Computed values

formula & case & functional & remark & IR intensity per cell with the field normal to the surface [km/mol] \\
\hline
amorphous SiO2 surface with 4.1 OH groups per nm² & band of the Si-H stretch of SiH3 bonded to O (the lower in wavenumber of 2 such; one mode per cell) at the reacting site after the step O-H* + SiH3(NiPr2) → O-SiH3* + HNiPr2, A_cell = 1.5 nm² & PBEsol & not checked against measurements; one small patch, and a learned potential made the glass; the product may have lower forms & 6.9 \\
hydroxylated (-111) surface of monoclinic HfO2 with 2.3 terminal OH/nm² and 2.3 bridging OH/nm² & band of the rock of CH3 bonded to N (the 3rd highest in wavenumber of 3 such; 2 modes per cell) at the reacting site after the step O-H* + SiMe2(NMe2)2 → O-SiMe2(NMe2)* + HNMe2, A_cell = 1.3 nm² & rev-vdW-DF2 & not checked against measurements; the product may have lower forms & 1.3 \\